With HSE, we obtain for a complex of Mg on the Al site and a vacant Al site in theta-aluminum oxide [C2/m] (charge -1, spin 3/2, on the Al site with 4 O at a mean 1.77 Å and the Al site with 6 O at a mean 1.93 Å, about Cs symmetry, nucleus: O with 3 Al at 1.89 to 1.91 Å and 1 O at 2.17 Å, 5.57 Å from the atom with the most spin) (remark: the ground state is unsure) an isotropic hyperfine parameter a for ¹⁷O of -10.7 MHz, a uniaxial hyperfine constant b of the oxygen-17 nucleus (A∥ = a + 2b) of -29.6 MHz, an e²qQ/h for ¹⁷O of -8.34 MHz, a quadrupolar asymmetry parameter ηQ of 0.26, a spin density integrated over the atom's Voronoi cell of 0.540 electrons and a s contribution to the site's PAW-sphere spin magnetisation of 0.008 electrons.

With r2SCAN on r2SCAN+rVV10 geometries, we obtain for one Ne atom in Al3O3N (amorphous) (min.-energy site, 1 cell, d(center–nearest atom) = 2.51 Å in pristine glass, min. contact d(Ne···O) = 2.61 Å) (remark: not checked against measurements; a learned potential made the glass) an E(host + dissolved gas) − E(host) − E(free gas) of 0.24 eV.

Calculations on CH3OH(a) → CH3O(a) + H(a) on the Ru(0001) surface with a preadsorbed chlorine density of 5.9 atoms/nm² (1.02 nm² of surface per periodic cell) with RPBE//rev-vdW-DF2 yield a reaction barrier measured from the adsorbed reactant of 1.07 eV, a reverse activation barrier from the separately adsorbed products of 0.80 eV and a change in transition-state energy from the clean surface, with both energies relative to the gas of 0.19 eV.

Calculations on randomly located silicon vacancy defects (V_Si) in trivanadium silicide (V3Si) [Pm-3n] (25% of Si sites or 6.2 defects per 100 total sites, initial magnetic moments parallel) with GGA-PBEsol (remark: many defects may have changed form on relaxing) yield a minimum Si–Si nearest-neighbor distance of 3.79 Å, a smallest separation between any silicon atom and its nearest vanadium neighbour of 2.39 Å and a minimum V–V nearest-neighbor distance of 2.05 Å.

With DD-PBE0 on HSE06 geometries, we obtain for a K interstitial defect in alpha-quartz silicon dioxide (charge 0, spin 1/2, about C1 symmetry, nucleus: O with 2 Si at 1.60 to 1.62 Å, 3.32 Å from the atom with the most spin) (remark: this charge is never the stable one) an isotropic hyperfine parameter a for ¹⁷O of -6.40 MHz, a uniaxial hyperfine constant b of the oxygen-17 nucleus (A∥ = a + 2b) of -0.79 MHz, an e²qQ/h for ¹⁷O of -5.52 MHz and a spin density integrated over the atom's Voronoi cell of 0.013 electrons.

With r2SCAN+rVV10, we obtain for the etch step (*N)SiF3 + HF(g) + HF(g) → *NH + HF(g) + SiF4(g) (HF breaking the last Si-N back bond, with a second HF as the proton's relay; once the site has reacted with 2 HF; the site also has a dative bond to *NH2) on non-crystalline Si3N4 with surface concentrations [NH2] = 4.3 nm⁻² and [NH] = 4.3 nm⁻² (silicon atom with starting bonds of 1.61, 1.61 and 1.63 Å to fluorine and 1.73 and 2.15 Å to nitrogen, losing the 1.73 Å bond, 1.16 nm² simulation cell) (remark: not checked against measurements; its edge-sharing tetrahedra may be unusually reactive; one patch of a glass that a learned potential made; one site of one small amorphous model; the surface is metastable, as it has a lower form) an E(separated products) − E(separated reactants) of -0.49 eV.

With G0W0@ωB97X-D3(BJ)//ωB97X-D3(BJ), we obtain for gaseous C6H5Cl (name: chlorobenzene) an ionization energy of occupied level 7, counted from the highest, degenerate levels grouped of 14.9 eV, an ionization energy of occupied level 8, counted from the highest, degenerate levels grouped of 15.8 eV, an ionization energy of occupied level 9, counted from the highest, degenerate levels grouped of 16.1 eV, an ionization energy of occupied level 10, counted from the highest, degenerate levels grouped of 17.6 eV and an ionization energy of occupied level 11, counted from the highest, degenerate levels grouped of 19.7 eV.

With optB86b-vdW, we obtain for an AlTe monolayer with the GaSe structure on polar monolayer In2S3 with the α-In2Se3 structure (1×1 on 1×1, lattice matched by straining the polar layer, dipole pointing to the GaSe-type AlTe on the 4-coordinated-metal side) (remark: not checked against measurements) an E_VBM − E_vac (top side) of -5.415 eV and a vacuum-aligned CBM (top-side vacuum reference) of -4.607 eV.

Calculations on a complex of N on the O site and N on the O site in anatase titania [I41/amd] (charge +1, spin 1/2, about Cs symmetry, nucleus: O with 3 Ti at 1.93 to 1.95 Å, 3.08 Å from the atom with the most spin, mean of 2 alike) with DD-PBE0 on HSE06 geometries (remark: this charge is never the stable one) yield an isotropic hyperfine parameter a for ¹⁷O of -1.61 MHz, a uniaxial hyperfine constant b of the oxygen-17 nucleus (A∥ = a + 2b) of -0.97 MHz, an e²qQ/h for ¹⁷O of -1.00 MHz and a spin density integrated over the atom's Voronoi cell of 0.007 electrons.

Calculations on the wet-etch step in which aqueous HF2⁻ and NH4⁺ together break the In-O bond of the In2O3 model In(OH)2(H2O)-OIn(OH)2(H2O) (1 M pre-complexed etchant, +3 explicit H2O, new metal-ligand bond forms first) with r2SCAN-D4/SMD//B3LYP-D4 (remark: this method missed its lab check; includes the metal's uptake of water; the metal may hold too few waters; forms with a further bridge, which can be much lower, were left out) yield a ΔGRC relative to isolated reactants (T = 25 °C) of -92.2 kJ mol⁻¹, a relative Gibbs energy of intermediate 1 (bond intact, new group other than H2O on the metal center, 25 °C, separated reactants = 0) of -103.1 kJ mol⁻¹, a Gibbs free energy of TS2 (In–F bond formation) relative to the separated reactants at 25 °C of -74.6 kJ mol⁻¹, a ΔG(separated reactants → Int2) at 25 °C, with the bond still intact and a new ligand other than water on the metal of -107.0 kJ mol⁻¹ and a ΔG(TS3, In–O cleavage) vs. separated reactants at 25 °C of -67.3 kJ mol⁻¹.

Calculations on Sn on the La site in hexagonal lanthana (charge -2, spin 1/2, about C1 symmetry, nucleus: La with 7 O at 2.34 to 3.05 Å, 3.67 Å from the atom with the most spin) with r2SCAN on HSE06 geometries (remark: this charge is never the stable one; the isotropic part lacks core polarization) yield a ¹³⁹La Fermi contact hyperfine coupling of 25.8 MHz and a lanthanum-139 axial hyperfine parameter b (with A∥ = a + 2b) of 5.15 MHz.

Calculations on an O atom (bonded to 4 Zn; 3.38 Å from the defect) at interstitial H (charge +1; as a hydroxyl; nearest metals Zn at 2.3 Å, Zn at 2.4 Å, In at 2.5 Å, In at 2.7 Å and Zn at 2.9 Å) in amorphous In-Zn oxide (In:Zn = 1:5) with LAK on r2SCAN geometries (remark: such values missed their lab check; a learned potential made the glass) yield a ¹⁷O quadrupolar coupling constant C_Q of -1.63 MHz.

Calculations on an O atom (bonded to 1 In and 2 Ga; 3.39 Å from the defect) at an O vacancy holding one H (charge -1; as H on metal; the missing O was bonded to 1 In, 2 Ga and 1 Zn; nearest metals Ga at 1.7 Å, Zn at 2.1 Å, In at 2.3 Å, Ga at 2.6 Å and Ga at 3.4 Å) in amorphous InGaZnO_x (In/Ga/Zn molar ratio 1/4/1) with r²SCAN (remark: such values missed their lab check; a learned potential made the glass; metals trap two of the electrons, and in HSE06 such forms are almost never as stable as charge +1; includes a lasting rearrangement of the glass) yield a ¹⁷O quadrupolar coupling constant C_Q of 5.20 MHz and a ηQ of 0.68.

With HSE06 on r2SCAN+rVV10 geometries, we obtain for single layer PbSnS2 of SnS type (upper: Sn and S, lower: Pb and S) (coherent polarization reversal at fixed lattice) (remark: not checked against measurements; not at this method's own saddle) a polarization switching barrier of 23.64 meV per 4-atom cell.

With BEEF-vdW on rescaled rev-vdW-DF2 geometries, we obtain for substitutional Ge at the Ti site 0.8 Å below the Si/Ti-terminated TiSi(210) surface (axes labelled so that b < c < a) (remark: the same calculation in rev-vdW-DF2 missed its lab check on pure metals) an energy to replace one titanium atom with germanium using the elemental solids as reservoirs of 2.76 eV and an energy change on moving the impurity to this site from an equivalent site 5.1 Å below the surface of -1.40 eV.

Calculations on the reaction AlH3(N(CH3)3)* → AlH2(N(CH3)3)* + H* on Al/Ni-terminated NiAl(110) precovered with 3.0 (EtCp) per nm² (1.64 nm² of surface per periodic cell) with r2SCAN+rVV10//rev-vdW-DF2 (remark: the same calculation in rev-vdW-DF2 missed its lab check on clean surfaces' barriers; any barrier to entering the layer is left out) yield a saddle-point energy with respect to the gaseous reactant of -1.25 eV.

With G0W0@ωB97X-D3(BJ)//ωB97X-D3(BJ), we obtain for gaseous ScCl2(NEtMe) (name: dichloro(ethylmethylamido)scandium) (remark: not checked against measurements) an ionization energy of occupied level 7, counted from the highest, degenerate levels grouped of 12.5 eV, an ionization energy of occupied level 8, counted from the highest, degenerate levels grouped of 12.9 eV, an ionization energy of occupied level 9, counted from the highest, degenerate levels grouped of 13.5 eV, an ionization energy of occupied level 10, counted from the highest, degenerate levels grouped of 14.3 eV, an ionization energy of occupied level 11, counted from the highest, degenerate levels grouped of 14.4 eV and an ionization energy of occupied level 12, counted from the highest, degenerate levels grouped of 15.2 eV.

With ωB97M-V/SMD//B3LYP-D4, we obtain for Mo-O bond cleavage in MoO2(OH)-OMoO2OH by (COOH)2(aq), with MoO2(OH)-OMoO2OH as a model cluster for MoO3 (3 extra explicit H2O, [etchant] = 1 M, incoming ligand coordinates to the metal first) (remark: this method missed its lab check; the change with temperature is unreliable; rough, as its top isn't a saddle; the metal has fewer neighbors than in many solids, so may react far more easily than its film; the metal may hold too few waters; ωB97M-V's barriers on metals are below measured ones; forms with a further bridge, which can be much lower, were left out) a Gibbs free energy barrier at 80 °C (largest rise from the reactants or any preceding minimum) of 38.6 kJ mol⁻¹ and a log10(k_Eyring/s⁻¹) per bond at 80 °C with 1 mol/L etchant of 7.2.

Calculations on a substrate-free ZrO2 film 6 cation layers thick, cut parallel to the (101) plane of the tetragonal P42/nmc crystal (indexed on a 3.6 × 3.6 × 5.2 Å cell, clean surfaces, 1 Ce substituting for Zr per 45 Å² cell, dopants in the central layers) with one-shot HSE06 on r2SCAN+rVV10 orbitals and geometries (remark: not checked against measurements) yield an incorporation energy per Ce dopant from fluorite-structure CeO2, with monoclinic ZrO2 as by-product of 0.275 eV per Ce.

With PBEsol ΔSCF on r2SCAN+rVV10 geometries, we obtain for a C atom (in C5H5; bonded to H and 2 C; C-C 1.39 to 1.43 Å; one of 2 alike) of reacted NiCp2 (split into C5H5Ni (on N) and C5H5 (on Ti)) on bare TiN(100) surface (0.86 nm⁻² coverage) (remark: its lab check passed, but had no case like this; other products may be lower) a C 1s binding energy (referenced to the Fermi level, calibrated to one measured line) of 283.88 eV.

With ωB97X-D3(BJ), we obtain for the gas-phase protolysis MoHCp(CO)3 + N2H4 → Mo(NH2NH)Cp(CO)3 + H2 a bond length r(Mo–H) (reactant 1, reacting bond) of 1.70 Å, a Mo-H Mayer BO (reacting bond, reactant 1) of 0.72, a Mo partial charge in the first reactant (Hirshfeld scheme) of 0.30 e, a reacting H-N bond distance in reactant 2 of 1.02 Å and a H-N Mayer BO (reacting bond, reactant 2) of 0.99.

Calculations on the splitting of adsorbed SiClF2 into adsorbed SiClF and one fluorine adatom on the silicon-terminated (210) face of HfSi (axis lengths b < c < a) with rev-vdW-DF2 (remark: this method missed its lab check) yield a reaction barrier measured from the adsorbed reactant of 0.30 eV.

Calculations on a complex of In on the Ga site and a H interstitial defect in beta-gallium(III) oxide [C2/m] (charge state +1, at the Ga site coordinated by 6 O at 1.94–2.07 Å) with r²SCAN yield an O Bader charge averaged over 2 atoms located 2.8 Å from the center of the defect of -1.31 e, a Bader partial charge q on one oxygen atom lying 2.9 Å from the defect center of -1.29 e, a Bader partial charge q on one oxygen atom lying 3.1 Å from the defect center of -1.29 e, a Bader partial charge q on one oxygen atom lying 3.2 Å from the defect center of -1.31 e, a Bader partial charge q on one gallium atom lying 3.3 Å from the defect center of 1.90 e and a Bader partial charge q on one oxygen atom lying 3.5 Å from the defect center of -1.31 e.

Calculations on an O atom (bonded to 1 Ga and 3 Zn; 3.78 Å from the defect) at an O vacancy holding two H (charge +2; as one H on metal and a hydroxyl; the missing O was bonded to 2 Ga and 1 Zn; nearest metals Ga at 1.9 Å, Ga at 1.9 Å, Ga at 2.9 Å, Zn at 3.0 Å and Zn at 3.3 Å) in Ga-Zn-O in the amorphous phase (Ga:Zn at. ratio 1:2) with LAK on r2SCAN geometries (remark: such values missed their lab check; a learned potential made the glass) yield a ¹⁷O quadrupolar coupling constant C_Q of 2.77 MHz.

Calculations on a C atom (bonded to 3 H and C; one of 4 alike) of intact adsorbed Si(OEt)4 on bare Ge(100), with buckled dimers (p(2×2)) (coverage 0.78 per nm²) with r2SCAN+rVV10 yield a C–H bond length of 1.09 Å, a r(C-C) of 1.51 Å and a Δz above the uppermost heavy atom of the adsorbate-free surface of 2.3 Å.

With r2SCAN+rVV10, we obtain for an isolated CO2 molecule on free-standing 1L h-BN with an 16-atom pyrene-type pore whose 10 rim atoms are each bonded to one H (permeation TS, relaxed defect asymmetric about the sheet plane, one side designated upper) (remark: within the noise) a 5th highest harmonic wavenumber of the guest species (membrane atoms fixed) of 40 cm⁻¹, a 6th highest harmonic wavenumber of the guest species (membrane atoms fixed) of 29 cm⁻¹, a 7th highest harmonic wavenumber of the guest species (membrane atoms fixed) of 22 cm⁻¹, a harmonic wavenumber of the guest with the sheet held still (8th highest mode, negative if imaginary) of -26 cm-1 and a ν_imag along the path (sheet atoms frozen) of 52 cm⁻¹.

Calculations on a W interstitial defect in Ge4Se3S [P-1] (atomically ordered alloy, each species in equilibrium with its pure elemental phase) with rev-vdW-DF2 with HSE06 band edges (remark: a lower state may be missing; not checked against measurements) yield a formation energy (EF = Eg/2) of 3.25 eV and an equilibrium charge state for a mid-gap Fermi level of 0.00 e.

With G0W0@ωB97X-D3(BJ)//ωB97X-D3(BJ), we obtain for gaseous Ti(NMe2)(OH)2 (name: (dimethylamido)dihydroxotitanium) (remark: not checked against measurements) an ionization energy of occupied level 1, counted from the highest, degenerate levels grouped of 7.0 eV, an ionization energy of occupied level 2, counted from the highest, degenerate levels grouped of 8.5 eV, an ionization energy of occupied level 3, counted from the highest, degenerate levels grouped of 10.9 eV, an ionization energy of occupied level 4, counted from the highest, degenerate levels grouped of 11.6 eV, an ionization energy of occupied level 5, counted from the highest, degenerate levels grouped of 11.9 eV and an ionization energy of occupied level 6, counted from the highest, degenerate levels grouped of 12.9 eV.

Calculations on a H adatom on bare RuO2(110) with RPBE (remark: not checked against measurements; the slab's magnetism may be an artefact) yield an atomic adsorption energy with respect to the isolated atom (negative means binding) of -3.237 eV.

Calculations on SiBrCl* dissociation into SiCl* + Br* on ScSi(010) (Sc/Si termination, c < a < b setting) with harmonic transition-state theory on rev-vdW-DF2 (remark: this method missed its lab check on barriers; a bond is so stretched that an adsorbate may be little more than its pieces; the saddle is mainly another motion than the bond's breaking) yield a log10 of the reverse reaction rate per site in s⁻¹ at unit coverages and 300 °C of 1.8.

With HSE06 ΔSCF on r2SCAN+rVV10 geometries, we obtain for a surface O atom (bonded to 2 Hf, and to Al of the adsorbate; 0.2 Å below the adsorbate-free surface's top heavy atom) beside intact adsorbed AlCl3 on hydroxylated monoclinic HfO2 (001) facet with 7.6 μ-OH groups per nm² (0.95 nm⁻² coverage) (remark: its lab check passed, but had no case like this; at best metastable, as a reacted form is lower) an O 1s binding energy (referenced to the vacuum level of the adsorbate-free surface, calibrated to one measured line) of 535.75 eV and a ΔEB(O 1s) relative to the substrate line of 0.44 eV.

Calculations on interstitial S diffusion in purple gold (AuAl2) [Fm-3m] (ground state S on an Au site with the Au atom pushed out, 1 bar each of H2S and H2, dilute limit, no compound formation) with PBEsol + harmonic transition-state theory on rescaled r2SCAN geometries and vibrations (remark: not checked against measurements; the lowest interstitial has a host atom off its site, which may take a high barrier to reach; in the undisturbed crystal it would dissolve less, bind to vacancies more strongly and perhaps move faster) yield a log10 permeability in atoms/(m·s) at 100 °C of -12.5, a log10 permeability in atoms/(m·s) at 400 °C of 2.5 and a log10 permeability in atoms/(m·s) at 800 °C of 9.6.